Simulation summary

According to r2SCAN, TiCuNaSeS2 (space group Cmcm) has a small-sphere absorption in water over the 400–700 nm range of 18 μm²/μm³ and a small-sphere absorption in water over the 700–1350 nm range of 4.0 μm²/μm³.

At the r2SCAN level, Al2NiSi (space group P-3m1) shows an electron occupation of the 3d subshell per nickel atom of 8.9, a barycentre of the filled part of the Ni 3d band referenced to the Fermi energy of -2.90 eV, an electron occupation of the 3p subshell per aluminum atom of 2.1, a barycentre of the filled part of the Al 3p band referenced to the Fermi energy of -4.16 eV, an electron occupation of the 3p subshell per silicon atom of 3.0 and a barycentre of the filled part of the Si 3p band referenced to the Fermi energy of -3.92 eV.

According to r2SCAN, Al3RhFe2 (space group P4/mmm) has a Vzz at the Fe nucleus of 1.55 ×10²¹ V/m², a Fe-site field-gradient asymmetry parameter of 0.06, a Vzz at the Rh nucleus of -5.05 ×10²¹ V/m² and a Rh-site field-gradient asymmetry parameter of 0.38.

According to r²SCAN+rVV10, Nb3SeCl7 (space group P3m1) has a conduction-band effective mass of 3.30 mₑ.